Computed values

Crystal & Case & Theory & Remark & Result \\
\hline
reaction Ru(EtCp)(dmpd)* + O* → Ru(cyclo[C(CHCH3)CHCHCHCH])(dmpd)* + OH* on Ru(10-11) & dmpd: 2,4-dimethylpentadienyl & harmonic transition-state theory on rev-vdW-DF2 & this method missed its lab check on barriers & log10 of the forward rate constant in s⁻¹ (200 °C, per site at unit coverages) -1.9; log10 of the forward rate constant in s⁻¹ (300 °C, per site at unit coverages) 0.8; log10 of the forward rate constant in s⁻¹ (400 °C, per site at unit coverages) 2.7 \\
the reaction MoO(acac)* → MoO* + acac* on Mo(321) & acac: acetylacetonate & harmonic transition-state theory on RPBE//rev-vdW-DF2 & the barrier may be far too high, as the path may not begin at the reactant's lowest pose; no saddle, as the path falls straight to the products & log10 of the forward rate constant in s⁻¹ (200 °C) -0.4; log10 of the forward rate constant in s⁻¹ (300 °C) 1.9; log10 of the forward rate constant in s⁻¹ (400 °C) 3.5; log10 of the backward rate constant in s⁻¹ (300 °C, per site at unit coverages) 1.6 \\
surface reaction CH(ads) + O(ads) → OH(ads) + C(ads) on Rh(111) & - & harmonic transition-state theory on RPBE//rev-vdW-DF2 & - & log10 of the forward rate constant in s⁻¹ (200 °C, per site at unit coverages) -5.7; log10 of the forward rate constant in s⁻¹ (300 °C, per site at unit coverages) -2.4; log10 of the forward rate constant in s⁻¹ (400 °C, per site at unit coverages) 0.0; log10 of the backward rate constant in s⁻¹ (300 °C, per site at unit coverages) 3.1 \\
BC* → B* + C* on the Ir(211) surface & - & harmonic transition-state theory on rev-vdW-DF2 & this method missed its lab check on barriers & log10 of the forward rate constant in s⁻¹ (200 °C) 4.2; log10 of the forward rate constant in s⁻¹ (300 °C) 5.8; log10 of the forward rate constant in s⁻¹ (400 °C) 6.8; log10 of the backward rate constant in s⁻¹ (300 °C, per site at unit coverages) 3.2 \\